DFT results

Calculations on GaZr4N3 in P6_3/mmc, No. 194 with DFT (r2SCAN) yield a plasma energy ħω_p of 2.95 eV, a Fermi-surface rms average of vF of 4.35 ×10⁵ m/s, a ρλ of 26.0 ×10⁻¹⁶ Ω m², a lowest Drude plasma frequency of 2.93 eV, a maximum plasma energy ħω_p of 3.00 eV and an electrical resistivity times electron mean free path (ρ·λ) for transport along the best axis of 24.7 ×10⁻¹⁶ Ω m².
With DFT (r2SCAN), we obtain for Sc5CSe4 in I4/mmm, No. 139 a plasma energy ħω_p of 3.76 eV, a Fermi-surface rms average of vF of 5.19 ×10⁵ m/s, a ρλ of 18.7 ×10⁻¹⁶ Ω m², a lowest Drude plasma frequency of 1.24 eV, a maximum plasma energy ħω_p of 4.52 eV and an electrical resistivity times electron mean free path (ρ·λ) for transport along the best axis of 13.1 ×10⁻¹⁶ Ω m².
Calculations on La9Mg5Ni4 in P4/mmm, No. 123 with DFT (r2SCAN) yield a plasma energy ħω_p of 2.09 eV, a Fermi-surface rms average of vF of 2.40 ×10⁵ m/s, a ρλ of 29.1 ×10⁻¹⁶ Ω m², a lowest Drude plasma frequency of 1.76 eV, a maximum plasma energy ħω_p of 2.62 eV and an electrical resistivity times electron mean free path (ρ·λ) for transport along the best axis of 19.5 ×10⁻¹⁶ Ω m².
Calculations on Cs2RaZn3F12 in R-3m, No. 166 with DFT (r2SCAN) yield a plasma energy ħω_p of 0.92 eV, a Fermi-surface rms average of vF of 1.56 ×10⁵ m/s, a ρλ of 94.2 ×10⁻¹⁶ Ω m², a lowest Drude plasma frequency of 0.13 eV, a maximum plasma energy ħω_p of 1.13 eV and an electrical resistivity times electron mean free path (ρ·λ) for transport along the best axis of 63.4 ×10⁻¹⁶ Ω m².
Calculations on La4AuAsSe2 in P2/m, No. 10 with r2SCAN+rVV10 yield a plasma energy ħω_p of 2.16 eV, a Fermi-surface rms average of vF of 2.80 ×10⁵ m/s, a ρλ of 31.8 ×10⁻¹⁶ Ω m², a lowest Drude plasma frequency of 1.77 eV, a maximum plasma energy ħω_p of 2.44 eV and an electrical resistivity times electron mean free path (ρ·λ) for transport along the best axis of 25.3 ×10⁻¹⁶ Ω m².
With DFT (r2SCAN), we obtain for Sc3Zr2Cu3 in Immm, No. 71 a plasma energy ħω_p of 3.47 eV, a Fermi-surface rms average of vF of 3.22 ×10⁵ m/s, a ρλ of 14.3 ×10⁻¹⁶ Ω m², a lowest Drude plasma frequency of 2.68 eV, a maximum plasma energy ħω_p of 4.08 eV and an electrical resistivity times electron mean free path (ρ·λ) for transport along the best axis of 11.4 ×10⁻¹⁶ Ω m².
Calculations on Ti6CuAl in P-6m2 with DFT (r2SCAN) yield a plasma energy ħω_p of 1.33 eV, a Fermi-surface rms average of vF of 1.25 ×10⁵ m/s, a ρλ of 37.9 ×10⁻¹⁶ Ω m², a lowest Drude plasma frequency of 1.30 eV, a maximum plasma energy ħω_p of 1.37 eV and an electrical resistivity times electron mean free path (ρ·λ) for transport along the best axis of 35.4 ×10⁻¹⁶ Ω m².
Calculations on Ti2FeGa3 in P6_3/mmc, No. 194 with DFT (r2SCAN) yield a plasma energy ħω_p of 2.14 eV, a Fermi-surface rms average of vF of 2.00 ×10⁵ m/s, a ρλ of 23.1 ×10⁻¹⁶ Ω m², a lowest Drude plasma frequency of 1.84 eV, a maximum plasma energy ħω_p of 2.65 eV and an electrical resistivity times electron mean free path (ρ·λ) for transport along the best axis of 14.5 ×10⁻¹⁶ Ω m².
With r2SCAN+rVV10, we obtain for ordered NiTe1.5Se0.5 in C2/m, No. 12 a plasma energy ħω_p of 4.14 eV, a Fermi-surface rms average of vF of 5.42 ×10⁵ m/s, a ρλ of 16.6 ×10⁻¹⁶ Ω m², a lowest Drude plasma frequency of 4.03 eV, a maximum plasma energy ħω_p of 4.24 eV and an electrical resistivity times electron mean free path (ρ·λ) for transport along the best axis of 15.9 ×10⁻¹⁶ Ω m².
With r2SCAN+rVV10, we obtain for Y2ScZrSb4 in P2/m, No. 10 a plasma energy ħω_p of 3.61 eV, a Fermi-surface rms average of vF of 6.85 ×10⁵ m/s, a ρλ of 26.2 ×10⁻¹⁶ Ω m², a lowest Drude plasma frequency of 3.51 eV, a maximum plasma energy ħω_p of 3.69 eV and an electrical resistivity times electron mean free path (ρ·λ) for transport along the best axis of 25.3 ×10⁻¹⁶ Ω m².
With DFT (r2SCAN), we obtain for Y2IrSi2 in C2/m, No. 12 a plasma energy ħω_p of 2.33 eV, a Fermi-surface rms average of vF of 3.36 ×10⁵ m/s, a ρλ of 32.5 ×10⁻¹⁶ Ω m², a lowest Drude plasma frequency of 1.92 eV, a maximum plasma energy ħω_p of 2.62 eV and an electrical resistivity times electron mean free path (ρ·λ) for transport along the best axis of 24.3 ×10⁻¹⁶ Ω m².
With DFT (r2SCAN), we obtain for MnGe in P63/mmc a plasma energy ħω_p of 5.70 eV, a Fermi-surface rms average of vF of 8.71 ×10⁵ m/s, a ρλ of 13.8 ×10⁻¹⁶ Ω m², a lowest Drude plasma frequency of 5.14 eV, a maximum plasma energy ħω_p of 5.97 eV and an electrical resistivity times electron mean free path (ρ·λ) for transport along the best axis of 12.7 ×10⁻¹⁶ Ω m².
Calculations on ScTc2Be9 in P63/mmc with DFT (r2SCAN) yield a plasma energy ħω_p of 3.17 eV, a Fermi-surface rms average of vF of 4.22 ×10⁵ m/s, a ρλ of 21.8 ×10⁻¹⁶ Ω m², a lowest Drude plasma frequency of 3.13 eV, a maximum plasma energy ħω_p of 3.25 eV and an electrical resistivity times electron mean free path (ρ·λ) for transport along the best axis of 21.1 ×10⁻¹⁶ Ω m².
With DFT (r2SCAN), we obtain for Sr2BiPdO6 in P21/c a plasma energy ħω_p of 2.49 eV, a Fermi-surface rms average of vF of 4.28 ×10⁵ m/s, a ρλ of 34.6 ×10⁻¹⁶ Ω m², a lowest Drude plasma frequency of 2.44 eV, a maximum plasma energy ħω_p of 2.57 eV and an electrical resistivity times electron mean free path (ρ·λ) for transport along the best axis of 33.4 ×10⁻¹⁶ Ω m².
Calculations on Y2Zr4Ga3C3 in C2/c, No. 15 with DFT (r2SCAN) yield a plasma energy ħω_p of 2.70 eV, a Fermi-surface rms average of vF of 3.97 ×10⁵ m/s, a ρλ of 27.4 ×10⁻¹⁶ Ω m², a lowest Drude plasma frequency of 1.58 eV, a maximum plasma energy ħω_p of 3.23 eV and an electrical resistivity times electron mean free path (ρ·λ) for transport along the best axis of 19.6 ×10⁻¹⁶ Ω m².
Calculations on Zr2Ni2Sn in Cmmm with DFT (r2SCAN) yield a plasma energy ħω_p of 4.21 eV, a Fermi-surface rms average of vF of 4.70 ×10⁵ m/s, a ρλ of 13.6 ×10⁻¹⁶ Ω m², a lowest Drude plasma frequency of 2.61 eV, a maximum plasma energy ħω_p of 5.65 eV and an electrical resistivity times electron mean free path (ρ·λ) for transport along the best axis of 7.92 ×10⁻¹⁶ Ω m².
With DFT (r2SCAN), we obtain for Ca2MgRh2Sn3 in Cm, No. 8 a plasma energy ħω_p of 3.72 eV, a Fermi-surface rms average of vF of 5.22 ×10⁵ m/s, a ρλ of 19.5 ×10⁻¹⁶ Ω m², a lowest Drude plasma frequency of 3.07 eV, a maximum plasma energy ħω_p of 4.49 eV and an electrical resistivity times electron mean free path (ρ·λ) for transport along the best axis of 13.7 ×10⁻¹⁶ Ω m².
With DFT (r2SCAN), we obtain for CaNiSi3 in I4mm, No. 107 a plasma energy ħω_p of 4.80 eV, a Fermi-surface rms average of vF of 7.23 ×10⁵ m/s, a ρλ of 16.1 ×10⁻¹⁶ Ω m², a lowest Drude plasma frequency of 3.92 eV, a maximum plasma energy ħω_p of 5.18 eV and an electrical resistivity times electron mean free path (ρ·λ) for transport along the best axis of 14.6 ×10⁻¹⁶ Ω m².
Calculations on Sc3Ru3GeSi2 in P-62m, No. 189 with DFT (r2SCAN) yield a plasma energy ħω_p of 2.68 eV, a Fermi-surface rms average of vF of 3.65 ×10⁵ m/s, a ρλ of 28.2 ×10⁻¹⁶ Ω m², a lowest Drude plasma frequency of 0.87 eV, a maximum plasma energy ħω_p of 4.47 eV and an electrical resistivity times electron mean free path (ρ·λ) for transport along the best axis of 10.1 ×10⁻¹⁶ Ω m².
Calculations on Sr2Cu16Zn in R3m, No. 160 with DFT (r2SCAN) yield a plasma energy ħω_p of 4.38 eV, a Fermi-surface rms average of vF of 5.94 ×10⁵ m/s, a ρλ of 16.5 ×10⁻¹⁶ Ω m², a lowest Drude plasma frequency of 4.09 eV, a maximum plasma energy ħω_p of 4.91 eV and an electrical resistivity times electron mean free path (ρ·λ) for transport along the best axis of 14.1 ×10⁻¹⁶ Ω m².
With DFT (r2SCAN), we obtain for La5Au2Ga in I4/mcm, No. 140 a plasma energy ħω_p of 2.36 eV, a Fermi-surface rms average of vF of 2.61 ×10⁵ m/s, a ρλ of 24.9 ×10⁻¹⁶ Ω m², a lowest Drude plasma frequency of 2.30 eV, a maximum plasma energy ħω_p of 2.40 eV and an electrical resistivity times electron mean free path (ρ·λ) for transport along the best axis of 24.3 ×10⁻¹⁶ Ω m².
With DFT (r2SCAN), we obtain for WPd12Zn3 in P4/mmm, No. 123 a plasma energy ħω_p of 3.35 eV, a Fermi-surface rms average of vF of 3.07 ×10⁵ m/s, a ρλ of 16.5 ×10⁻¹⁶ Ω m², a lowest Drude plasma frequency of 2.04 eV, a maximum plasma energy ħω_p of 3.85 eV and an electrical resistivity times electron mean free path (ρ·λ) for transport along the best axis of 13.4 ×10⁻¹⁶ Ω m².
Calculations on Mo5As4 in I4/m, No. 87 with DFT (r2SCAN) yield a plasma energy ħω_p of 3.38 eV, a Fermi-surface rms average of vF of 4.30 ×10⁵ m/s, a ρλ of 19.2 ×10⁻¹⁶ Ω m², a lowest Drude plasma frequency of 2.37 eV, a maximum plasma energy ħω_p of 4.79 eV and an electrical resistivity times electron mean free path (ρ·λ) for transport along the best axis of 9.55 ×10⁻¹⁶ Ω m².
Calculations on Y4PtZn3 in P4/mmm, No. 123 with DFT (r2SCAN) yield a plasma energy ħω_p of 3.81 eV, a Fermi-surface rms average of vF of 4.15 ×10⁵ m/s, a ρλ of 15.0 ×10⁻¹⁶ Ω m², a lowest Drude plasma frequency of 2.96 eV, a maximum plasma energy ħω_p of 4.17 eV and an electrical resistivity times electron mean free path (ρ·λ) for transport along the best axis of 13.0 ×10⁻¹⁶ Ω m².